bare cobalt(0001), tetrakis(dimethylamido)titanium adsorbed, 0.84 nm² periodic slab model
functional: r2SCAN+rVV10
remark: crowded by its periodic images
molecular adsorption energy (negative if bound): -2.25 eV

bare ruthenium(0001), HfI4 adsorbed on a full inhibitor layer of ethanol (bound by EtOH → C2H5O* + ½ H2; 5.7 per nm²), 1.57 nm² periodic slab model
functional: optB88-vdW//r2SCAN+rVV10
remark: not checked against measurements; it binds more strongly between the inhibitors
molecular adsorption energy (negative if bound): -0.71 eV

bare tungsten(110), H2 adsorbed on a full inhibitor layer of bis(dimethylamino)dimethylsilane (bound by SiMe2(NMe2)2 → SiC4H12N* + C2H6N*; 1.3 per nm²), 1.48 nm² periodic slab model
functional: optB88-vdW//r2SCAN+rVV10
remark: r2SCAN+rVV10 missed its lab check on layers' densities and losses
molecular adsorption energy (negative if bound): -0.07 eV

Si(100)-(2×1), with one H on each dimer atom, carrying the product of Si-H* + RuCpEt(CO)2 → Si-RuEt(CO)2* + CpH, H2 adsorbed, 1.18 nm² cell
functional: HSE06-D3(BJ)//r2SCAN+rVV10
remark: not checked against measurements; includes a rearrangement of the surface
molecular adsorption energy (negative if bound): -0.74 eV

amorphous SiO2 film surface with an areal OH density of 4.1/nm², Mo(CO)6 adsorbed on a full inhibitor layer of 1,2,4-triazole (bound by triazole + OH* → C2H2N3* + H2O; 3.4 per nm²), 1.45 nm² periodic slab model
functional: HSE06-D3(BJ)//r2SCAN+rVV10
remark: not checked against measurements; one patch of a glass that a learned potential made; the slab has a lower form
molecular adsorption energy (negative if bound): -0.63 eV

amorphous Al2O3 film surface with an areal OH density of 7.2/nm², MoO2Br2 adsorbed on a full inhibitor layer of acetic acid (bound by AcOH + OH* → C2H3O2* + H2O; 5.4 per nm²), 1.11 nm² periodic slab model
functional: HSE06-D3(BJ)//r2SCAN+rVV10
remark: not checked against measurements; one patch of a glass that a learned potential made; the reference layer relaxed to a lower form; the slab has a lower form
molecular adsorption energy (negative if bound): -1.00 eV

amorphous Si3N4 with 4.3 NH2 and 4.3 NH per nm², MoCl5 adsorbed on a full inhibitor layer of benzenethiol (bound by PhSH + NH2* → C6H5S* + NH3; 3.4 per nm²), 1.16 nm² cell
functional: r2SCAN+rVV10
remark: not checked against measurements; one patch of a glass that a learned potential made; the slab has a lower form
molecular adsorption energy (negative if bound): -0.59 eV

bare molybdenum(110), MoO2Cl2 adsorbed on a full inhibitor layer of ethanethiol (bound by EtSH → C2H5S* + ½ H2; 5.9 per nm²), less one molecule per cell,, 1.54 nm² periodic slab model
functional: optB88-vdW//r2SCAN+rVV10
remark: not checked against measurements; it binds more strongly between the inhibitors; the adsorbed precursor is ionized, so this holds only at about one per cell
molecular adsorption energy (negative if bound): -1.03 eV

amorphous TiO2 with 4.1 OH per nm², HfCl4 adsorbed on a full inhibitor layer of 3-hexyne (bound by hexyne + H* → C6H11*; 2.7 per nm²), 1.46 nm² cell
functional: HSE06-D3(BJ)//r2SCAN+rVV10
remark: not checked against measurements; one patch of a glass that a learned potential made
molecular adsorption energy (negative if bound): -2.11 eV

hydroxylated monoclinic ZrO2(-111), with 4.5 bridging OH per nm², tetrakis(dimethylamido)hafnium adsorbed on a full inhibitor layer of butanal (bound by butanal + H* → C4H9O*; 3.0 per nm²), less one molecule per cell,, 1.33 nm² cell
functional: r2SCAN+rVV10
remark: not checked against measurements
molecular adsorption energy (negative if bound): -2.08 eV

bare copper(111), HfCl4 adsorbed on a full inhibitor layer of pivalic acid (bound by tBuCOOH → C5H9O2* + ½ H2; 3.4 per nm²), less one molecule per cell,, 1.48 nm² periodic slab model
functional: r2SCAN+rVV10
remark: not checked against measurements; the inhibitors move aside, over an unknown barrier
molecular adsorption energy (negative if bound): -2.33 eV

O-covered TiN(111) (1 ML O in the sites the next N layer would occupy), 1/3 of the O carrying H, bis(dimethylamino)dimethylsilane adsorbed, 0.93 nm² periodic slab model
functional: optB88-vdW//r2SCAN+rVV10
remark: not checked against measurements
molecular adsorption energy (negative if bound): -1.32 eV

amorphous Ta2O5 with 4.7 OH per nm², tetrakis(dimethylamido)hafnium adsorbed on a full inhibitor layer of butylphosphonic acid (bound by BuPO3H2 + OH* → PC4H10O3* + H2O; 4.7 per nm²), 1.27 nm² cell
functional: r2SCAN+rVV10
remark: not checked against measurements; one patch of a glass that a learned potential made; the slab has a lower form
molecular adsorption energy (negative if bound): -0.72 eV

bare Pt(111), tricarbonyl(trimethylenemethane)ruthenium adsorbed on a full inhibitor layer of trimethoxy(propyl)silane (bound by Si(nPr)(OMe)3 → SiC6H15O3* + ½ H2; 1.8 per nm²), 1.67 nm² cell
functional: r2SCAN+rVV10
remark: not checked against measurements
molecular adsorption energy (negative if bound): -0.59 eV

model native oxide of Cu: Cu2O(100), bridging OH coverage 5.6 per nm², H2 adsorbed on a full inhibitor layer of ethanol (bound by EtOH + OH* → C2H5O* + H2O; 5.6 per nm²), 1.43 nm² periodic slab model
functional: HSE06-D3(BJ)//r2SCAN+rVV10
remark: r2SCAN+rVV10 missed its lab check on layers' densities and losses
molecular adsorption energy (negative if bound): -0.06 eV

amorphous HfO2 film surface with an areal OH density of 6.7/nm², HfI4 adsorbed on a full inhibitor layer of (dimethylamino)trimethylsilane (bound by SiMe3(NMe2) + H* → SiC3H9* + C2H7N; 2.5 per nm²), less one molecule per cell,, 1.19 nm² periodic slab model
functional: HSE06-D3(BJ)//r2SCAN+rVV10
remark: not checked against measurements; includes a rearrangement of the surface; it binds more strongly between the inhibitors; one patch of a glass that a learned potential made
molecular adsorption energy (negative if bound): -1.97 eV

OH-terminated wz-CoO(0001), 5.7 bridge-bonded OH per nm², a model for cobalt's native oxide, tricarbonyl(trimethylenemethane)ruthenium adsorbed on a full inhibitor layer of acetic acid (bound by AcOH + OH* → C2H3O2* + H2O; 5.7 per nm²), 1.40 nm² periodic slab model
functional: HSE06-D3(BJ)//r2SCAN+rVV10
remark: not checked against measurements
molecular adsorption energy (negative if bound): -0.43 eV